According to rev-vdW-DF2, Al2GaN3 (I4/mmm) (lattice parameters set to Sc2GaN3 values) (remark: doubtful) has an effective mass of electrons of 0.35 m0.
At the PBE+D3 level, Ag2AlGaTe4 (I-4) shows a heat of formation of -0.26 eV per atom.
At the PBE level, TaMo2 (I4/mmm) (remark: without LO-TO splitting) shows a highest phonon wavenumber at q = 0 (without LO–TO splitting) of 268 cm-1.
At the HSE06 level, CdHgTe2 (P-4m2) shows a calculated electronic band gap of 0.57 eV.